Simulation summary

Task: estimate the LAK on r2SCAN geometries result for an O atom (bonded to 3 In and 1 Zn; 2.78 Å from the defect) at an O vacancy (charge 0; the missing O was bonded to 2 In and 2 Zn; nearest metals In at 1.4 Å, Zn at 2.0 Å, Zn at 2.0 Å, Zn at 3.3 Å and Ga at 3.3 Å) in amorphous InGaZnO4 (cooled at 270 K/ps) (remark: such values missed their lab check; a learned potential made the glass; the structure isn't a minimum in HSE06; includes a lasting rearrangement of the glass).
Answer: C_Q(¹⁷O) -2.89 MHz